amorphous In-Ga oxide (In:Ga = 2:1), O atom (bonded to 3 Ga at 1.84 to 2.13 Å), defect-free, quenched sample 3
functional: DFT (r2SCAN)
remark: such values missed their lab check; a learned potential made the glass
quadrupole coupling C_Q of ¹⁷O: 4.96 MHz
field-gradient asymmetry η: 0.27

a-InGaO (In:Ga = 1:1), O atom (bonded to 1 In and 2 Ga; 3.22 Å from the defect) at interstitial H (charge -1; as H on metal; nearest metals In at 1.8 Å, Ga at 2.9 Å, Ga at 3.0 Å, Ga at 3.2 Å and Ga at 3.3 Å)
functional: DFT (r2SCAN)
remark: such values missed their lab check; a learned potential made the glass; usually not the lowest form at this charge
quadrupole coupling C_Q of ¹⁷O: -5.95 MHz
field-gradient asymmetry η: 0.66

amorphous multicomponent oxide with In, Ga and Zn cations in a mole ratio of 3:2:1, O atom (bonded to 2 In and 1 Ga; 2.80 Å from the defect) at an O vacancy holding one H (charge +1; as H on metal; the missing O was bonded to 2 In, 1 Ga and 1 Zn; nearest metals Ga at 1.9 Å, Zn at 2.1 Å, In at 2.3 Å, In at 2.7 Å and In at 3.2 Å)
functional: LAK on r2SCAN geometries
remark: such values missed their lab check; a learned potential made the glass
quadrupole coupling C_Q of ¹⁷O: 3.15 MHz

amorphous InGaZnO4 of low density (5.24 g/cm³), O atom (bonded to 2 In and 2 Zn; 2.57 Å from the defect) at an O vacancy holding one H (charge -1; as H on metal; the missing O was bonded to 2 In and 1 Zn; nearest metals In at 1.5 Å, In at 1.8 Å, Zn at 2.1 Å, Ga at 3.3 Å and Zn at 3.5 Å)
functional: HSE06 on r2SCAN geometries
remark: such values missed their lab check; a learned potential made the glass; it may ionize in a larger cell; metals trap two of the electrons, and in HSE06 such forms are almost never as stable as charge +1
quadrupole coupling C_Q of ¹⁷O: -2.36 MHz